Relaxed structures from a DFT study of Sn on Zn's site in MgZnSe2 (P-4m2)

They can include metastable forms and reference structures, such as a clean host or a free molecule. Learned potentials proposed many of the starting structures, and made any amorphous part.

A periodic cell (Mg24Se48SnZn23, charge -1, atomic moments summing to 0.5 μB), relaxed in r2SCAN+rVV10:
96
Lattice="0 8.1612 11.6317 8.1612 -12.2419 0 8.1612 12.2419 0" pbc="T T T"
Mg 4.108 -4.102 0.011
Mg 8.173 -4.054 0.019
Mg 12.269 -4.063 0.022
Mg 8.161 0.036 0.027
Mg 12.242 0.022 0.03
Mg 8.14 4.073 0.01
Mg 8.18 8.146 0.021
Mg 8.241 -8.162 0.057
Mg 4.014 4.074 0.055
Se 4.626 1.918 1.229
Se 7.839 -10.279 1.373
Se 8.174 -2.009 1.542
Se 12.207 2.062 1.545
Se 8.178 6.106 1.549
Se 12.262 6.108 1.538
Se 8.169 -6.08 1.553
Se 4.094 -2.093 1.556
Se 12.251 -2.016 1.555
Se 8.296 2.057 1.559
Se 4.089 6.156 1.565
Se 8.187 10.163 1.564
Sn 2.172 2.784 2.414
Zn 6.134 -6.113 2.926
Zn 10.199 -5.944 2.941
Zn 6.138 -2.034 2.927
Zn 10.211 -1.928 2.934
Zn 6.132 6.129 2.929
Zn 10.222 6.121 2.926
Zn 6.141 10.212 2.931
Zn 6.287 1.994 2.965
Zn 14.193 2.004 2.963
Zn 10.255 2.074 2.974
Zn 10.225 10.224 2.997
Se 2.065 0.024 4.241
Se 6.134 -4.076 4.313
Se 10.204 -3.916 4.33
Se 6.152 -0.024 4.344
Se 6.11 4.064 4.298
Se 10.217 4.106 4.33
Se 14.287 4.081 4.297
Se 10.226 8.136 4.315
Se 6.135 8.164 4.32
Se 6.127 12.226 4.345
Se 10.223 0.055 4.362
Se 2.02 4.554 4.625
Mg 8.168 -4.082 5.838
Mg 4.031 -0.013 5.789
Mg 8.154 4.077 5.811
Mg 12.257 4.104 5.834
Mg 4.088 8.168 5.836
Mg 8.185 8.186 5.838
Mg 12.257 8.181 5.845
Mg 8.252 12.229 5.78
Mg 8.176 -0.007 5.871
Mg 12.264 -0.001 5.876
Mg 4.122 4.116 5.904
Mg 16.254 4.133 5.914
Se 12.27 2.069 7.349
Se 8.198 6.113 7.324
Se 8.184 14.273 7.334
Se 8.145 -6.07 7.422
Se 8.167 -2.052 7.373
Se 4.095 2.028 7.35
Se 8.166 2.058 7.352
Se 12.237 6.132 7.359
Se 4.122 6.163 7.406
Se 4.093 10.196 7.381
Se 8.162 10.221 7.367
Se 12.259 10.219 7.37
Zn 10.207 -2.041 8.742
Zn 6.127 2.035 8.741
Zn 10.221 2.06 8.71
Zn 6.187 6.114 8.715
Zn 10.209 6.127 8.746
Zn 10.205 10.206 8.738
Zn 6.157 14.287 8.731
Zn 10.213 14.282 8.729
Zn 6.129 -2.003 8.759
Zn 2.059 6.134 8.752
Zn 14.261 6.146 8.755
Zn 6.13 10.232 8.77
Se 6.17 0.034 10.138
Se 10.204 0.02 10.065
Se 2.062 4.08 10.12
Se 6.145 4.082 10.116
Se 10.216 4.085 10.128
Se 14.301 4.09 10.118
Se 6.189 8.13 10.062
Se 2.047 8.168 10.148
Se 10.203 8.166 10.128
Se 14.256 8.174 10.111
Se 10.206 12.249 10.126
Se 6.092 12.289 10.122
Mg 4.152 8.016 11.57
Mg 12.267 12.243 11.629
Mg 8.13 20.313 11.62

A periodic cell (Mg24Se48SnZn23, charge +1, atomic moments summing to 0.7 μB), relaxed in r2SCAN+rVV10:
96
Lattice="0 8.1612 11.6317 8.1612 -12.2419 0 8.1612 12.2419 0" pbc="T T T"
Mg 8.173 -0.008 0.001
Se 7.966 -10.2 1.392
Se 4.285 2.044 1.393
Se 8.161 -6.119 1.522
Se 4.086 -2.046 1.53
Se 8.162 -2.041 1.527
Se 12.245 -2.042 1.527
Se 8.201 2.041 1.513
Se 12.207 2.04 1.511
Se 4.08 6.124 1.527
Se 8.161 6.117 1.521
Se 12.243 6.117 1.519
Se 8.162 10.196 1.531
Zn 6.113 -6.115 2.897
Zn 10.198 -5.992 2.87
Zn 6.133 -2.052 2.909
Zn 10.204 -2.01 2.897
Sn 2.043 2.045 2.913
Zn 10.204 2.038 2.928
Zn 14.171 2.039 2.946
Zn 6.129 6.128 2.9
Zn 10.203 6.087 2.892
Zn 10.206 10.076 2.873
Zn 6.114 10.192 2.907
Zn 6.24 2.042 2.953
Se 6.122 -4.087 4.287
Se 10.202 -4.025 4.303
Se 6.127 -0.004 4.292
Se 10.204 0.007 4.297
Se 14.282 -0.003 4.29
Se 6.124 4.086 4.29
Se 10.202 4.071 4.292
Se 14.278 4.085 4.286
Se 10.203 8.103 4.296
Se 6.122 8.158 4.287
Se 2.04 4.297 4.42
Se 10.203 12.035 4.416
Mg 8.154 -4.072 5.817
Mg 8.172 0 5.825
Mg 12.235 0 5.824
Mg 8.172 4.08 5.821
Mg 12.231 4.078 5.819
Mg 8.157 8.144 5.815
Mg 12.247 8.142 5.815
Mg 4.088 8.172 5.816
Mg 4.149 -0.026 5.886
Mg 4.147 4.118 5.885
Mg 16.252 4.116 5.883
Mg 8.095 12.218 5.886
Se 8.16 -2.039 7.344
Se 4.07 2.047 7.338
Se 8.162 2.041 7.339
Se 12.246 2.04 7.34
Se 8.166 6.112 7.34
Se 12.237 6.11 7.34
Se 4.085 10.204 7.345
Se 8.174 14.29 7.34
Se 8.153 -6.089 7.372
Se 4.09 6.156 7.371
Se 8.16 10.169 7.358
Se 12.244 10.167 7.357
Zn 6.125 -2.049 8.72
Zn 10.203 -2.037 8.705
Zn 6.122 2.054 8.71
Zn 10.203 2.05 8.712
Zn 2.041 6.119 8.733
Zn 6.141 6.115 8.728
Zn 10.201 6.112 8.722
Zn 14.261 6.113 8.727
Zn 6.118 10.193 8.724
Zn 10.202 10.19 8.735
Zn 6.122 14.295 8.714
Zn 10.203 14.285 8.741
Se 6.091 0.008 10.073
Se 10.203 -0.001 10.095
Se 2.041 4.084 10.112
Se 6.122 4.078 10.105
Se 10.202 4.075 10.107
Se 14.284 4.077 10.107
Se 10.201 8.149 10.103
Se 2.04 8.173 10.105
Se 6.15 8.154 10.095
Se 14.252 8.154 10.093
Se 10.202 12.24 10.096
Se 6.152 12.25 10.077
Mg 8.134 0.07 11.553
Mg 4.085 4.072 11.626
Mg 8.162 4.09 11.624
Mg 12.241 4.088 11.625
Mg 4.106 8.091 11.567
Mg 16.295 8.088 11.565
Mg 12.228 8.151 11.63
Mg 8.171 12.248 11.625
Mg 12.234 12.247 11.623
Mg 4.108 12.315 11.556
Mg 8.158 16.314 11.628

A periodic cell (Mg24Se48SnZn23), relaxed in r2SCAN+rVV10:
96
Lattice="0 8.1612 11.6317 8.1612 -12.2419 0 8.1612 12.2419 0" pbc="T T T"
Se 4.282 2.063 1.346
Se 8.011 -10.187 1.384
Se 8.175 -6.088 1.51
Se 4.082 -2.06 1.514
Se 8.168 -2.015 1.505
Se 12.252 -2.014 1.504
Se 8.207 2.07 1.5
Se 12.214 2.063 1.5
Se 8.161 6.12 1.503
Se 12.252 6.116 1.501
Se 4.077 6.159 1.514
Se 8.168 10.177 1.51
Zn 6.129 -6.105 2.884
Zn 10.204 -5.897 2.888
Zn 6.13 -2.032 2.886
Zn 10.208 -1.927 2.879
Zn 14.227 2.049 2.886
Zn 6.19 2.061 2.882
Zn 10.209 2.066 2.896
Zn 6.123 6.143 2.886
Zn 10.208 6.057 2.871
Zn 10.203 10.022 2.879
Zn 6.124 10.209 2.89
Sn 2.079 2.102 3.089
Se 6.134 -4.07 4.274
Se 10.212 -3.904 4.294
Se 6.119 0.018 4.263
Se 14.291 0.012 4.268
Se 10.208 0.063 4.293
Se 6.111 4.097 4.267
Se 10.207 4.069 4.287
Se 14.297 4.092 4.268
Se 10.21 8.035 4.29
Se 6.124 8.175 4.277
Se 2.04 4.578 4.535
Se 10.2 11.849 4.469
Mg 8.169 -4.049 5.812
Mg 8.157 0.016 5.8
Mg 12.254 0.013 5.806
Mg 8.158 4.091 5.787
Mg 12.255 4.091 5.79
Mg 4.087 8.191 5.812
Mg 8.165 8.156 5.803
Mg 12.255 8.156 5.802
Mg 4.124 -0.059 5.852
Mg 4.131 4.181 5.873
Mg 16.274 4.186 5.875
Mg 8.122 12.184 5.861
Se 8.167 -2.012 7.341
Se 4.077 2.057 7.284
Se 8.163 2.058 7.318
Se 12.254 2.058 7.32
Se 8.175 6.116 7.323
Se 12.25 6.118 7.325
Se 4.089 10.227 7.343
Se 8.187 14.306 7.282
Se 8.129 -6.042 7.399
Se 4.127 6.196 7.396
Se 8.137 10.161 7.376
Se 12.278 10.162 7.374
Zn 6.147 -2.041 8.745
Zn 10.21 -2.019 8.717
Zn 6.113 2.064 8.684
Zn 10.207 2.063 8.694
Zn 2.048 6.147 8.715
Zn 6.168 6.144 8.738
Zn 10.21 6.128 8.699
Zn 14.25 6.144 8.745
Zn 6.107 10.2 8.748
Zn 10.206 10.198 8.707
Zn 6.15 14.311 8.671
Zn 10.212 14.297 8.69
Se 6.114 0.035 10.065
Se 10.212 0.028 10.086
Se 2.047 4.09 10.078
Se 6.128 4.085 10.085
Se 10.207 4.096 10.086
Se 14.284 4.084 10.088
Se 2.047 8.186 10.106
Se 6.151 8.164 10.115
Se 10.205 8.16 10.091
Se 14.269 8.166 10.119
Se 6.154 12.286 10.058
Se 10.212 12.255 10.066
Mg 8.152 0.061 11.577
Mg 4.087 4.072 11.604
Mg 8.165 4.105 11.61
Mg 12.244 4.108 11.61
Mg 4.103 8.119 11.593
Mg 8.179 8.186 11.627
Mg 12.23 8.184 11.622
Mg 4.118 12.321 11.566
Mg 8.175 12.26 11.594
Mg 12.247 12.252 11.597
Mg 8.163 16.312 11.602
Mg 8.156 20.364 11.598

A periodic cell (Mg12Se24SnZn11, charge +2), relaxed in HSE06:
48
Lattice="-4.0806 -8.1612 -5.8158 4.0806 -8.1612 5.8158 -8.1612 4.0806 5.8158" pbc="T T T"
Zn -6.232 -6.121 -2.821
Se -2.06 -12.249 -1.519
Se -6.121 -8.168 -1.523
Se -2.045 -8.229 -1.492
Se -6.103 -4.062 -1.525
Se -2.042 -4.018 -1.481
Mg -8.167 -4.147 -0.066
Mg -4.162 -8.155 0.064
Mg -4.154 -4.093 0.074
Se -0.074 -14.282 1.478
Se -4.071 -10.208 1.517
Se -0.018 -10.211 1.527
Se -8.151 -6.115 1.515
Se -4.071 -6.124 1.546
Se -8.08 -2.035 1.489
Se -4.068 -2.029 1.519
Se -0.026 -2.026 1.52
Se -0.016 -6.12 1.552
Zn -10.202 -6.242 2.808
Zn -6.123 -10.199 2.872
Zn -2.062 -10.181 2.91
Zn -6.115 -6.127 2.909
Zn -2.045 -6.117 2.947
Zn -2.052 -2.058 2.933
Sn -10.201 -2.041 2.898
Zn -5.995 -2.037 3.012
Se -6.112 -12.235 4.261
Se -6.121 -8.172 4.272
Se -2.03 -8.17 4.298
Se 2.026 -8.155 4.299
Se -6.126 -4.093 4.298
Se -2.051 -4.079 4.301
Se -6.119 0.02 4.296
Mg -8.156 -8.085 5.742
Mg -4.083 -8.083 5.745
Mg -0.01 -8.154 5.819
Mg -4.075 -4.071 5.821
Mg -0.022 -4.072 5.812
Mg -4.076 -0.01 5.822
Mg -8.093 -4.064 5.88
Mg -8.085 -0.015 5.881
Se -4.073 -6.123 7.335
Se 0.007 -6.115 7.324
Se -4.091 -2.039 7.339
Zn -6.115 -6.012 8.638
Zn -2.026 -6.117 8.704
Zn -6.115 -2.04 8.718
Mg -4.065 -4.152 11.552

A periodic cell (Mg12Se24SnZn11, charge +1, net moment 1 μB), relaxed in HSE06 with forces of up to 0.16 eV/Å left:
48
Lattice="-4.0806 -8.1612 -5.8158 4.0806 -8.1612 5.8158 -8.1612 4.0806 5.8158" pbc="T T T"
Zn -6.222 -6.134 -2.886
Se -2.068 -12.264 -1.536
Se -6.119 -8.155 -1.512
Se -6.099 -4.091 -1.543
Se -2.038 -8.315 -1.407
Se -2.041 -3.917 -1.405
Mg -8.146 -4.136 -0.059
Mg -8.159 -8.162 0.008
Mg -4.14 -8.178 0.069
Mg -4.143 -4.058 0.067
Se -0.161 -14.286 1.412
Se -7.979 -2.039 1.413
Se -4.096 -10.228 1.54
Se -0.008 -10.236 1.525
Se -8.147 -6.115 1.523
Se -4.074 -6.116 1.528
Se -0.002 -6.117 1.509
Se -4.042 -2.01 1.542
Se 0.016 -2.003 1.544
Zn -6.137 -10.212 2.906
Zn -2.055 -10.201 2.902
Zn -10.182 -6.197 2.873
Zn -6.109 -6.123 2.911
Zn -2.028 -6.107 2.903
Sn -10.192 -2.036 2.902
Zn -2.016 -2.04 2.933
Zn -6.019 -2.029 2.969
Se -6.128 -12.244 4.296
Se -6.12 -8.168 4.285
Se -2.022 -8.156 4.261
Se 2.011 -8.139 4.276
Se -6.116 -4.083 4.296
Se -2.043 -4.081 4.291
Se -6.125 0.015 4.308
Mg -8.178 -8.118 5.745
Mg -0.014 -8.155 5.812
Mg -4.058 -8.105 5.75
Mg -4.072 -4.079 5.817
Mg -0.015 -4.085 5.816
Mg -8.097 -4.098 5.873
Mg -8.104 0.028 5.881
Se -4.098 -6.126 7.333
Se -0.05 -6.123 7.333
Se -4.083 -2.041 7.332
Zn -2.069 -6.118 8.724
Zn -6.134 -6.043 8.682
Zn -6.119 -2.039 8.701
Mg -4.106 -4.133 11.566

A periodic cell (Mg12Se24SnZn11), relaxed in HSE06:
48
Lattice="-4.0806 -8.1612 -5.8158 4.0806 -8.1612 5.8158 -8.1612 4.0806 5.8158" pbc="T T T"
Zn -6.228 -6.149 -2.938
Se -2.083 -12.282 -1.557
Se -6.089 -4.121 -1.569
Se -6.118 -8.144 -1.499
Se -2.043 -8.427 -1.311
Se -2.053 -3.803 -1.311
Mg -8.118 -4.127 -0.066
Mg -8.161 -8.156 0.008
Mg -4.13 -8.199 0.083
Mg -4.147 -4.017 0.072
Mg 0.034 -4.012 0.072
Se -0.261 -14.294 1.341
Se -7.832 -2.04 1.31
Se 0.004 -10.265 1.535
Se -8.141 -6.113 1.525
Se -4.08 -6.104 1.517
Se 0.003 -6.113 1.475
Se -4.119 -10.247 1.568
Se -4.008 -1.985 1.575
Se 0.052 -1.976 1.563
Zn -6.149 -10.222 2.938
Zn -2.048 -10.217 2.9
Zn 2.018 -10.142 2.897
Zn -10.166 -6.182 2.911
Zn -6.105 -6.118 2.915
Zn -2.017 -6.094 2.87
Sn -10.17 -2.033 2.909
Zn -6.018 -2.017 2.947
Zn -1.977 -2.023 2.938
Se -2.007 -8.139 4.221
Se 1.988 -8.124 4.249
Se -6.14 -12.256 4.32
Se -6.12 -8.162 4.298
Se -6.115 -4.075 4.299
Se -2.034 -4.079 4.287
Se -6.134 0.015 4.321
Mg 4.014 -8.201 5.75
Mg -8.206 -8.143 5.744
Mg -4.026 -8.119 5.741
Mg -0.019 -8.16 5.808
Mg -4.068 -4.083 5.811
Mg -0.008 -4.09 5.819
Mg -8.11 -4.133 5.876
Se -4.117 -6.128 7.325
Se -0.101 -6.129 7.332
Se -4.076 -2.044 7.327
Zn -2.103 -6.122 8.733
Zn -6.129 -2.04 8.685

A periodic cell (Mg12Se24SnZn11, charge -1, net moment 1 μB), relaxed in HSE06:
48
Lattice="-4.0806 -8.1612 -5.8158 4.0806 -8.1612 5.8158 -8.1612 4.0806 5.8158" pbc="T T T"
Zn -6.256 -6.24 -2.923
Zn -1.973 -10.151 -2.783
Se -2.021 -8.088 -1.564
Se -6.12 -4.16 -1.626
Se -1.986 -12.229 -1.483
Se -6.127 -8.194 -1.443
Se -2.137 -3.672 -1.214
Mg -8.129 -4.224 -0.088
Mg -4.037 -12.268 0.012
Mg -3.996 -8.16 -0.035
Mg -0.057 -8.186 -0.034
Mg -0.087 -0.113 -0.041
Mg -0.029 -4.059 0.08
Mg -4.252 -3.995 0.102
Se -7.571 -2.193 1.226
Se -0.293 -14.408 1.396
Se -4.113 -10.209 1.5
Se -0.048 -10.208 1.511
Se -8.154 -6.169 1.531
Se -4.07 -6.112 1.498
Se 0.004 -6.141 1.503
Se -3.961 -1.984 1.63
Se 0.108 -2.043 1.593
Sn -10.058 -1.361 2.435
Zn -6.141 -10.23 2.887
Zn -2.085 -10.206 2.902
Zn 1.956 -10.094 2.905
Zn -6.098 -6.14 2.88
Zn -2.027 -6.129 2.892
Zn 2.023 -6.054 2.923
Zn -5.963 -2.082 3.025
Zn -1.916 -2.047 2.954
Se -6.126 -8.189 4.241
Se -6.161 -12.256 4.319
Se -2.097 -8.153 4.276
Se 1.96 -8.076 4.276
Se -6.098 -4.144 4.347
Se -2.006 -4.112 4.317
Se -6.171 -0.017 4.347
Mg -4.153 -8.237 5.846
Mg -0.067 -8.196 5.817
Mg -4.048 -4.152 5.84
Mg -4.108 -0.048 5.848
Mg -8.081 -8.222 5.875
Se -0.13 -6.152 7.338
Se -4.107 -2.096 7.333
Se -4.133 -6.177 7.369
Zn -2.119 -6.14 8.756

A periodic cell (Mg12Se24SnZn11, charge -2), relaxed in HSE06 with forces of up to 0.17 eV/Å left:
48
Lattice="-4.0806 -8.1612 -5.8158 4.0806 -8.1612 5.8158 -8.1612 4.0806 5.8158" pbc="T T T"
Zn -6.14 -6.265 -3.124
Se -6.174 -4.223 -1.767
Se -2.012 -8.082 -1.641
Se -1.991 -12.204 -1.488
Se -6.057 -8.149 -1.491
Se -2.379 -3.734 -1.18
Mg -8.175 -4.368 -0.205
Mg -3.992 -8.031 -0.054
Mg -0.11 -4.187 -0.138
Mg -4.048 -12.21 0.006
Mg -8.069 -8.215 0.035
Mg -0.103 -0.035 0.034
Mg 0.022 -12.34 0.12
Mg -4.579 -3.775 0.219
Se -7.118 -2.433 0.941
Se 0.019 -14.394 1.534
Se -0.058 -10.158 1.462
Se -4.117 -10.116 1.464
Se -0.016 -6.111 1.537
Se -4.091 -6.006 1.496
Se 0.081 -2.135 1.48
Se -8.103 -6.2 1.567
Se -4.012 -1.878 1.819
Zn -6.134 -10.187 2.897
Zn -2.083 -10.202 2.894
Zn -10.184 -6.097 2.912
Zn -2.059 -6.119 2.923
Zn 2.008 -6.068 2.939
Zn -1.887 -2.027 2.921
Zn 1.903 -10.169 2.961
Zn -6.054 -6.162 2.951
Sn -9.232 -1.529 2.958
Zn -6.306 -2.011 3.231
Se -6.221 -12.224 4.286
Se -6.135 -8.207 4.335
Se -2.151 -8.155 4.297
Se 1.953 -8.098 4.298
Se -2.013 -4.09 4.333
Se -6.044 -4.176 4.406
Se -6.047 0.158 4.419
Mg -8.192 -4.006 5.738
Mg -0.097 -8.245 5.84
Mg -4.016 -4.227 5.907
Mg -4.192 -8.464 5.983
Se -0.109 -6.128 7.26
Se -4.107 -2.11 7.342
Se -4.151 -6.29 7.417
Zn -2.068 -6.087 8.719

A periodic cell (Mg12Se24SnZn11, charge +2), relaxed in DD-RSH-CAM:
48
Lattice="-4.0806 -8.1612 -5.8158 4.0806 -8.1612 5.8158 -8.1612 4.0806 5.8158" pbc="T T T"
Zn -6.231 -6.119 -2.819
Se -2.055 -12.245 -1.5
Se -6.123 -8.172 -1.51
Se -2.045 -8.212 -1.481
Se -6.109 -4.056 -1.505
Se -2.042 -4.031 -1.477
Mg -8.173 -4.15 -0.06
Mg -4.162 -8.152 0.062
Mg -4.152 -4.099 0.073
Se -0.055 -14.282 1.47
Se -4.072 -10.205 1.496
Se -0.023 -10.206 1.504
Se -8.149 -6.117 1.502
Se -4.069 -6.126 1.532
Se -0.009 -6.121 1.537
Se -8.102 -2.035 1.478
Se -4.077 -2.034 1.5
Se -0.027 -2.034 1.501
Zn -10.203 -6.236 2.811
Zn -6.125 -10.2 2.867
Zn -2.064 -10.177 2.908
Zn -6.115 -6.128 2.91
Zn -2.041 -6.119 2.945
Zn -2.055 -2.062 2.927
Sn -10.2 -2.041 2.901
Zn -6.004 -2.04 3.011
Se -6.112 -12.23 4.278
Se -6.122 -8.175 4.285
Se -2.034 -8.169 4.322
Se 2.03 -8.157 4.319
Se -6.125 -4.096 4.315
Se -2.051 -4.081 4.317
Se -6.117 0.021 4.309
Mg -8.151 -8.085 5.744
Mg -0.007 -8.154 5.822
Mg -4.092 -8.08 5.751
Mg -4.076 -4.073 5.822
Mg -0.02 -4.072 5.812
Mg -4.076 -0.009 5.823
Mg -8.091 -4.06 5.876
Mg -8.083 -0.021 5.875
Se -4.069 -6.121 7.324
Se 0.013 -6.113 7.309
Se -4.091 -2.039 7.317
Zn -6.12 -6.009 8.633
Zn -2.021 -6.112 8.707
Zn -6.108 -2.04 8.721
Mg -4.061 -4.155 11.556

A periodic cell (Mg12Se24SnZn11, charge +1, net moment 1 μB), relaxed in DD-RSH-CAM:
48
Lattice="-4.0806 -8.1612 -5.8158 4.0806 -8.1612 5.8158 -8.1612 4.0806 5.8158" pbc="T T T"
Zn -6.224 -6.133 -2.881
Se -2.069 -12.263 -1.518
Se -6.119 -8.157 -1.497
Se -6.098 -4.087 -1.528
Se -2.039 -8.319 -1.391
Se -2.042 -3.912 -1.387
Mg -8.145 -4.139 -0.061
Mg -8.158 -8.163 0.008
Mg -4.142 -8.179 0.069
Mg -4.143 -4.06 0.068
Se -0.167 -14.286 1.394
Se -7.976 -2.039 1.394
Se -4.095 -10.228 1.523
Se -0.01 -10.235 1.511
Se -8.146 -6.116 1.508
Se -4.074 -6.118 1.515
Se -0.002 -6.117 1.499
Se -4.045 -2.01 1.523
Se 0.01 -2.004 1.529
Zn -6.137 -10.211 2.903
Zn -2.056 -10.199 2.902
Zn -10.184 -6.199 2.871
Zn -6.109 -6.123 2.911
Zn -2.029 -6.108 2.906
Sn -10.194 -2.035 2.906
Zn -2.021 -2.042 2.933
Zn -6.018 -2.029 2.97
Se -6.126 -12.243 4.308
Se -6.119 -8.169 4.299
Se -2.021 -8.157 4.278
Se 2.01 -8.139 4.294
Se -6.116 -4.085 4.311
Se -2.043 -4.082 4.307
Se -6.123 0.016 4.322
Mg -8.178 -8.115 5.743
Mg -4.058 -8.102 5.748
Mg -0.014 -8.154 5.813
Mg -4.071 -4.079 5.816
Mg -0.016 -4.084 5.815
Mg -8.096 -4.097 5.874
Mg -8.103 0.026 5.882
Se -4.094 -6.125 7.318
Se -0.045 -6.122 7.315
Se -4.083 -2.042 7.315
Zn -2.064 -6.118 8.722
Zn -6.133 -6.04 8.68
Zn -6.118 -2.038 8.703
Mg -4.105 -4.134 11.564

A periodic cell (Mg12Se24SnZn11), relaxed in DD-RSH-CAM:
48
Lattice="-4.0806 -8.1612 -5.8158 4.0806 -8.1612 5.8158 -8.1612 4.0806 5.8158" pbc="T T T"
Zn -6.227 -6.15 -2.934
Se -6.087 -4.119 -1.555
Se -2.084 -12.279 -1.541
Se -6.117 -8.146 -1.483
Se -2.044 -8.42 -1.295
Se -2.052 -3.806 -1.293
Mg -8.117 -4.128 -0.068
Mg -8.16 -8.157 0.008
Mg -4.131 -8.199 0.085
Mg -4.148 -4.017 0.074
Mg 0.036 -4.013 0.074
Se -0.265 -14.295 1.325
Se -7.83 -2.04 1.29
Se 0.003 -10.266 1.519
Se -8.142 -6.113 1.51
Se -4.081 -6.105 1.505
Se 0.004 -6.113 1.463
Se 0.048 -1.976 1.549
Se -4.118 -10.248 1.552
Se -4.01 -1.984 1.557
Zn -6.149 -10.221 2.937
Zn -2.048 -10.217 2.9
Zn 2.019 -10.146 2.897
Zn -10.167 -6.176 2.912
Zn -6.106 -6.117 2.915
Zn -2.017 -6.093 2.87
Sn -10.17 -2.032 2.906
Zn -6.02 -2.017 2.946
Zn -1.981 -2.024 2.938
Se -2.005 -8.139 4.235
Se -6.139 -12.256 4.332
Se -6.121 -8.163 4.311
Se 1.989 -8.126 4.265
Se -6.115 -4.075 4.315
Se -2.035 -4.08 4.303
Se -6.133 0.016 4.336
Mg 4.015 -8.202 5.748
Mg -8.207 -8.144 5.743
Mg -4.026 -8.118 5.738
Mg -0.019 -8.159 5.807
Mg -4.069 -4.083 5.811
Mg -0.009 -4.09 5.82
Mg -8.109 -4.132 5.878
Se -4.115 -6.129 7.31
Se -0.097 -6.129 7.315
Se -4.077 -2.044 7.312
Zn -2.1 -6.122 8.731
Zn -6.129 -2.04 8.687

A periodic cell (Mg12Se24SnZn11, charge -1, net moment 1 μB), relaxed in DD-RSH-CAM with forces of up to 0.14 eV/Å left:
48
Lattice="-4.0806 -8.1612 -5.8158 4.0806 -8.1612 5.8158 -8.1612 4.0806 5.8158" pbc="T T T"
Zn -6.246 -6.242 -2.924
Zn -1.972 -10.144 -2.785
Se -2.024 -8.077 -1.551
Se -6.118 -4.163 -1.613
Se -1.986 -12.225 -1.469
Se -6.126 -8.195 -1.428
Se -2.136 -3.695 -1.213
Mg -8.13 -4.223 -0.087
Mg -4.037 -12.267 0.013
Mg -3.998 -8.157 -0.035
Mg -0.059 -8.183 -0.036
Mg -0.086 -0.111 -0.038
Mg -0.032 -4.062 0.077
Mg -4.246 -3.996 0.098
Se -7.595 -2.192 1.222
Se -0.271 -14.408 1.392
Se -4.113 -10.207 1.486
Se -0.051 -10.206 1.495
Se -8.154 -6.17 1.516
Se -4.071 -6.11 1.483
Se 0.003 -6.141 1.489
Se -3.967 -1.983 1.618
Se 0.109 -2.045 1.578
Sn -10.058 -1.36 2.438
Zn -6.14 -10.232 2.888
Zn -2.085 -10.206 2.904
Zn 1.956 -10.104 2.901
Zn -6.099 -6.14 2.881
Zn -2.028 -6.128 2.891
Zn 2.023 -6.054 2.923
Zn -5.975 -2.081 3.024
Zn -1.917 -2.047 2.953
Se -6.16 -12.256 4.335
Se -6.127 -8.191 4.256
Se -2.096 -8.151 4.29
Se 1.961 -8.082 4.288
Se -2.005 -4.111 4.33
Se -6.099 -4.144 4.362
Se -6.171 -0.015 4.362
Mg -4.154 -8.235 5.848
Mg -0.067 -8.195 5.817
Mg -4.047 -4.151 5.838
Mg -4.107 -0.048 5.848
Mg -8.081 -8.221 5.878
Se -0.125 -6.151 7.326
Se -4.106 -2.096 7.319
Se -4.129 -6.174 7.353
Zn -2.117 -6.14 8.756

A periodic cell (Mg12Se24SnZn11, charge -2), relaxed in DD-RSH-CAM with forces of up to 0.14 eV/Å left:
48
Lattice="-4.0806 -8.1612 -5.8158 4.0806 -8.1612 5.8158 -8.1612 4.0806 5.8158" pbc="T T T"
Zn -6.135 -6.273 -3.123
Se -6.175 -4.23 -1.76
Se -2.015 -8.056 -1.639
Se -1.99 -12.198 -1.474
Se -6.056 -8.153 -1.475
Se -2.38 -3.76 -1.175
Mg -8.174 -4.366 -0.204
Mg -3.989 -8.026 -0.057
Mg -0.109 -4.188 -0.141
Mg -4.047 -12.208 0.007
Mg -8.066 -8.215 0.038
Mg -0.1 -0.037 0.031
Mg 0.024 -12.341 0.123
Mg -4.582 -3.772 0.215
Se -7.135 -2.439 0.951
Se -0.06 -10.157 1.447
Se -4.113 -10.113 1.449
Se 0.025 -14.399 1.521
Se -0.017 -6.113 1.522
Se -4.094 -6.002 1.479
Se 0.082 -2.135 1.464
Se -8.102 -6.199 1.554
Se -4.017 -1.872 1.807
Zn -6.131 -10.187 2.897
Zn -2.083 -10.202 2.897
Zn -10.184 -6.087 2.914
Zn -2.062 -6.116 2.92
Zn 2.008 -6.068 2.94
Zn -1.887 -2.029 2.922
Zn 1.903 -10.182 2.961
Zn -6.055 -6.163 2.952
Sn -9.246 -1.522 2.954
Zn -6.301 -2.008 3.239
Se -6.219 -12.225 4.299
Se -2.153 -8.151 4.31
Se 1.952 -8.104 4.309
Se -2.012 -4.09 4.348
Se -6.134 -8.208 4.351
Se -6.043 -4.178 4.421
Se -6.041 0.161 4.438
Mg -8.195 -4.005 5.733
Mg -0.098 -8.241 5.838
Mg -4.016 -4.226 5.907
Mg -4.191 -8.469 5.987
Se -0.107 -6.126 7.247
Se -4.106 -2.111 7.33
Se -4.15 -6.291 7.401
Zn -2.068 -6.09 8.718
